First-principles data

triclinic C36H20Fe4O12P2S2 (space group P-1, #2) by r²SCAN+rVV10 => energy above hull 331 meV/atom, cohesive energy 5.42 eV/atom, density 1.77 g/cm³